When an In atom (bonded to 6 O and 1 H; to 6 O without the defect; 2.38 Å from the defect) at interstitial H (charge -1; as H on metal; nearest metals In at 1.7 Å, In at 2.4 Å, In at 3.1 Å, Zn at 3.3 Å and Zn at 3.6 Å) in amorphous phase of In-Ga-Zn-O with 4:2:3 cation stoichiometry is calculated with r2SCAN meta-GGA (remark: such values missed their lab check, which had only other elements; a learned potential made the glass; usually not the lowest form at this charge), the ¹¹⁵In NQCC (C_Q) is -321 MHz and the EFG asymmetry parameter η is 0.74.
When an In atom (bonded to 6 O at 2.10 to 2.42 Å) in indium gallium oxide (amorphous, 3 In per 1 Ga) (pristine, quenched model 3) is calculated with LAK on r2SCAN geometries (remark: such values missed their lab check, which had only other elements; a learned potential made the glass), the ¹¹⁵In NQCC (C_Q) is 194 MHz.